* PdPt4Fe5 (P2/m, #10): DFT-PBEsol density of states within about 0.4 eV of the Fermi level 0.763 states/eV per atom, spin polarisation near the Fermi level -33.98 %, largest spin moment on one atom 2.926 μB
* Mg3Ir2RhIn3 (P-62m), (10-10) surface, 19.9 Å film: hybrid DFT (HSE06) (remark: doubtful: it includes the strain energy of another functional's geometry) surface energy 1.37 J/m²
* MgLa3Bi5 (P63/mcm), Ge substituting for Bi (8-fold site), 1 in 20: SevenNet-0 (machine-learned potential) substitution energy 0.44 eV
* Fe2YGe2 (I4/mmm, #139), As_Ge, 10% As doping: hybrid DFT (HSE06) (remark: doubtful: the cells may be in different spin or electronic states, so their differences needn't come from the stated change) density of states within about 0.4 eV of the Fermi level 0.315 states/eV per atom, spin polarisation near the Fermi level -5.85 %, net spin moment of the cell 14.58 μB, largest spin moment on one atom 2.457 μB
* ZnMg2S2Se (Cmc21, #36), (100)-oriented surface, film thickness 11.9 Å: DFT (LDA) electron affinity 3.56 eV
* Pd6NbCa (P4/mmm, #123), neutral V_Pd (next to 2 Ca, 2 Nb and 8 Pd), 32-atom cell, chemical potentials of the pure elements: DFT-PBEsol formation energy 1.97 eV
* MnMg2I6 (P-31m, #162): rVV10 magnetic moment 0.56 μB per atom
* TiHf2S4Se2, neutral V_S (next to 3 Hf) in a sheet, cell size N_atoms = 27: TPSS net spin moment of the cell 2 μB, largest spin moment on one atom 0.547 μB
* RuMnTiSi (F-43m, #216), neutral Ru_Ti, 32-atom cell, chemical potentials of the pure elements: DFT-PBEsol formation energy 2.12 eV
* Ag3VS3Se (R3m), neutral Ag interstitial, 32-atom cell, from the pure elements: DFT (r2SCAN) (remark: doubtful: it includes the strain energy of another functional's geometry) formation energy 0.82 eV
* ZnIr3 (I4/mmm, #139), (100)-oriented surface, film thickness 5.7 Å: vdW-DF3-opt2 work function 5.54 eV
* Ta7Ag (Im-3m): SCAN volume 17.3 Å³ per atom
* Bi2AsSe (R-3m), neutral As-on-Bi antisite, 28-atom cell: vdW-DF3-opt2 density of states within about 0.4 eV of the Fermi level 0.483 states/eV per atom
* Ru7Ba2O18 (P-1, #2), Sn_Ru (site 4 of 4), 1 in every 7 substituted: DFT (r2SCAN) (remark: doubtful: the cells may be in different spin or electronic states, so their differences needn't come from the stated change) spin polarisation near the Fermi level -26.06 %, net spin moment of the cell 4.006 μB
* GaFe2Si (P4/mmm, #123): r2SCAN+rVV10 (remark: doubtful) spin polarisation near the Fermi level -18.62 %
* SnTi2ZrS8 (P3m1, #156), Se_S (site 2 of 8), 1 in every 24 substituted: r2SCAN+D3(BJ) substitution energy 0.55 eV
* CrPO5, Si_P in a sheet, 1 in every 4 substituted: HSE12s (remark: doubtful) ionization energy 9.06 eV
* AlIn2N2P (Imm2, #44): hybrid DFT (HSE06) density of states within about 0.2 eV of the Fermi level 0.092 states/eV per atom
* Zn2HgCdTe2Se2 (Pm, #6): PET-MAD-S 1.6 (machine-learned potential) bulk modulus 46 GPa
* SnSr3Ba2S6 (C2, #5): hybrid DFT (HSE06) volume 29.0 Å³ per atom
* BeLi2SiTe4 (I-4, #82), Na_Li (site 1 of 2), 1 in every 8 substituted: hybrid DFT (HSE06) calculated widest gap near the Fermi level 2.239 eV, calculated gap between filled and empty levels 2.239 eV
* In3Pt12Ta (P4/mmm, #123), Zn_In (site 1 of 2), 1 in every 6 substituted: MACE-MPA-0 (machine-learned potential) substitution energy 0.30 eV
* iron(II) diphosphate (P21/c, #14), (010)-oriented surface, film thickness 4.9 Å: DFT (r2SCAN) surface energy 0.71 J/m²
* Zn5CuAg4 (P4/mmm, #123): PET-MAD-S 1.6 (machine-learned potential) elastic constant C44 66.26 GPa, Poisson's ratio (Hill average) 0.372